Simulation summary

rev-vdW-DF2 run on dissociation of adsorbed N2O into adsorbed N2 and O on CH2CHCH2-precovered Rh(111) (3.0 CH2CHCH2 per nm²), supercell area of 1.01 nm² (remark: this method missed its lab check on clean surfaces' barriers; no saddle was found on the path; the top lies below the separated reactants or products) finished: maximum energy along the proposed reaction path, relative to the adsorbed reactant = -0.01 eV, peak energy of the proposed pathway relative to the adsorbed products at infinite separation = 2.34 eV, Ea,app along the proposed path (gas-phase reactant as reference) = -0.75 eV, E_top − E_top(clean surface) for the proposed reaction path, both vs. gas phase = -0.35 eV